First-principles data

bare Mo(110) vs. methylated amorphous SiO2 standing in for SiOCH, σ(Si-CH3) = 2.8 nm⁻², σ(OH) = 1.4 nm⁻², initial uptake of tricarbonyl(trimethylenemethane)ruthenium after the inhibitor bis(dimethylamino)dimethylsilane (100 Pa; a layer with a one-molecule gap in each cell wherever it stays, which leaves SiOCH with none), under 10 Pa of precursor by transition-state theory on optB88-vdW//r²SCAN+rVV10 (no better than guessing on published processes) (remark: r2SCAN+rVV10 missed its lab check on sticking probabilities; first steps on ideal surfaces, not a film's selectivity; one patch of a glass that a learned potential made; the slab may have a lower form; this approach missed its lab check on selectivity; uptake on Mo(110) may be too high; uptake on SiOCH may be too low) → log10 of the ratio of the uptake rate on Mo(110) to that on SiOCH at 150 °C 8.2